crystal  symmetry  theory  result
ordered TaAs0.4P0.6  P-6m2, hexagonal  HSE06  average DOS within approximately ±0.2 eV of the Fermi level 0.107 states/eV per atom
Zn5SSe2Te2  R3m  HSE06  average DOS within approximately ±0.2 eV of the Fermi level 0.164 states/eV per atom
Mg4PtZnGe2  P-6m2  BEEF-vdW  enthalpy of formation -0.20 eV atom⁻¹
HfSrSb  I4/mmm, tetragonal  HSE06  calculated band-gap energy 0.00 eV